Simulation summary

Calculations on Cu2 S2 Se2 Si1 Zn1 (Fmm2, #42) with r²SCAN (remark: signs depend on the cell's orientation) yield an optical-phonon contribution to the Pockels tensor element r42 of -0.31 pm/V, an optical-phonon contribution to the Pockels tensor element r23 of -0.09 pm/V, an optical-phonon contribution to the Pockels tensor element r51 of 0.68 pm/V, an optical-phonon contribution to the Pockels tensor element r33 of 0.11 pm/V and an optical-phonon contribution to the Pockels tensor element r13 of 0.28 pm/V.

Calculations on ZnTe (P6422) with r2SCAN and r2SCAN+rVV10 (remark: signs depend on the cell's orientation) yield an optical-phonon contribution to the Pockels tensor element r41 of 0.38 pm/V.